- Hf3CO2 [Immm], -1% biaxial strain in the (001) plane: r2SCAN longest distance from O to its first shell of neighbours 2.424 Å, strain normal to the (001) plane 1.120 %
- ramsdellite TiO2 [Pnma]: r2SCAN longest distance from O to its first shell of neighbours 2.101 Å